formula	space group	system	method	remark	substitution energy E_sub [eV]
L12 TiPt3	Pm-3m	Si substituting for Pt, 1 in 24	rev-vdW-DF2	-	1.71
monoclinic GeSb2SeTe3	No. 6	P(Se) center (3-fold site), substituted fraction x = 1/4	r²SCAN+rVV10	-	1.16
monoclinic Li2NbO3	No. 12	Mg(Li) center (site 3 of 3), substituted fraction x = 1/12	DFT (r2SCAN)	-	-0.09
hexagonal AsGa3N2	No. 186	Mn(Ga) center (next to 4 N), substituted fraction x = 1/24	PET-OMat-S (machine-learned potential)	-	0.31
wurtzite-stannite Cu2Se4SiZn	-	Bi(Si) center, substituted fraction x = 1/4	DFT (PBEsol)	-	1.49
orthorhombic Ir4La2MgSi3	No. 21	Au(Ir) center (site 2 of 3), substituted fraction x = 1/12	SG4	doubtful: it includes the strain energy of another functional's geometry	1.46
monoclinic Ge4Si5Sn3	No. 6	C(Ge) center (next to 2 Ge and 2 Si), substituted fraction x = 1/8	DFT (r2SCAN)	-	2.95
monoclinic C3HfTi5	No. 12	Sc(Hf) center, substituted fraction x = 1/4	hybrid DFT (HSE06)	doubtful: it includes the strain energy of another functional's geometry	0.46
Ir2Ni5Ga	Fmmm	Al substituting for Ga, 1 in 4	r²SCAN+SOC	doubtful: it includes the strain energy of another functional's geometry	-0.65
rhombohedral Au2Mg4Sn	No. 166	Pb(Sn) center, substituted fraction x = 1/4	hybrid DFT (HSE06)	-	0.14
monoclinic F7HK2Ti	No. 11	Bi(Ti) center, substituted fraction x = 1/4	r²SCAN+D3(BJ)	doubtful: it relaxed to a cell whose proportions differ from the given one's by over 8%	8.18
Al2PAs	P1	Sb substituting for As (site 4 of 4), 1 in 8	DFT-LDA	doubtful: it includes the strain energy of another functional's geometry	1.03